We ran r²SCAN+rVV10 on CeBr3Cl (space group Imma) and found that its electron effective mass m_e* along the a direction is 4.3 m₀.
We ran r²SCAN+rVV10 on LaInSe2 (space group Amm2) and found that its electron mass parallel to the b-axis is 0.42 m₀, its electron effective mass m_e* along the a direction is 0.50 m₀ and its c-axis electron effective mass is 3.7 m₀.
We ran r²SCAN+rVV10 on K4P21I (space group Cmcm) and found that its c-axis electron effective mass is 0.59 m₀, its electron mass parallel to the b-axis is 0.96 m₀ and its electron effective mass m_e* along the a direction is 3.1 m₀.
When francisite-type ErCu3O2(SeO3)2Cl is calculated with DFT (r2SCAN), the c-axis electron effective mass is 3.2 m₀, the electron effective mass m_e* along the a direction is 3.4 m₀ and the electron mass parallel to the b-axis is 4.5 m₀.
When C3H9Al3NO14P3 (space group Cc) is calculated with r²SCAN+rVV10, the electron effective mass at 6° from [101] is 8.5 m₀, the electron mass parallel to the b-axis is 19 m₀ and the electron effective mass at 17° from [10−1] is 31 m₀.
When Cs2BaNp2S7 (space group I4/mmm) is calculated with r²SCAN+rVV10, the electron effective mass in the ab plane is 13 m₀ and the c-axis electron effective mass is 22 m₀.
When Sr3CoNb2O9 (space group C2/m) is calculated with r²SCAN+U, the electron effective mass at 15° from [101] is 0.87 m₀, the electron mass parallel to the b-axis is 0.96 m₀ and the electron effective mass at 5° from [10−1] is 1.1 m₀.
When Na3Ce2TiSe6 (space group C2/m) is calculated with r²SCAN+rVV10, the electron effective mass at 4° from [10−1] is 1.3 m₀, the electron effective mass at 4° from [101] is 1.9 m₀ and the electron mass parallel to the b-axis is 2.2 m₀.
When KHg(OCN)3 (space group Pnma) is calculated with DFT (r2SCAN), the electron mass parallel to the b-axis is 3.1 m₀, the c-axis electron effective mass is 6.2 m₀ and the electron effective mass m_e* along the a direction is 15 m₀.
We ran DFT (r2SCAN) on Ba4YSbO8 (space group Cmmm) and found that its electron effective mass m_e* along the a direction is 0.49 m₀, its c-axis electron effective mass is 0.50 m₀ and its electron mass parallel to the b-axis is 0.80 m₀.
When Sr2Al2SiO7 (space group P21) is calculated with DFT (r2SCAN), the effective mass m_n* for electrons 4° away from the c axis is 0.43 m₀, the electron mass parallel to the b-axis is 0.44 m₀ and the effective mass of conduction electrons along a direction inclined 4° to the reciprocal lattice vector a* is 0.48 m₀.
We ran r²SCAN+rVV10 on K7NbAs4 (space group Pmn21) and found that its c-axis electron effective mass is 2.8 m₀, its electron mass parallel to the b-axis is 4.4 m₀ and its electron effective mass m_e* along the a direction is 5.0 m₀.